PBEsol predicts that BaAl3GaO7 (space group P63) has a V/N of 11.9 Å³/atom.
N12 gives SrReSi (space group P4/nmm) a V/N of 22.6 Å³/atom.
PBEsol predicts that Ni₅Si (space group P6̄2m) has a V/N of 10.3 Å³/atom.
PBEsol predicts that VMoNi12Ga2 (space group I4/mmm) has a V/N of 11.0 Å³/atom.
HSE06 gives K₂VCl₃F (space group Immm) (remark: not the ground state) a V/N of 23.9 Å³/atom.
PBEsol gives Pd5Sn (space group Cmme) a V/N of 15.3 Å³/atom.
r2SCAN gives BaZn₂Sb₂ (space group P3̄m1) a V/N of 29.1 Å³/atom.
r2SCAN gives Ga₃As₂Sb (space group Cmc2₁) a V/N of 24.7 Å³/atom.
HSE06 gives MgBe₂Se₃ (space group Cc) a V/N of 19.8 Å³/atom.
TM predicts that Sc₄Pt₃Ge (space group Pmm2) (remark: doubtful: the cell isn't fully relaxed) has a V/N of 18.5 Å³/atom.
PBEsol predicts that Ti₂MoCoIr₂Si₃ (space group Amm2) has a V/N of 13.6 Å³/atom.
PBEsol predicts that Sc₅ZrAu₄ (space group P4/mmm) has a V/N of 19.6 Å³/atom.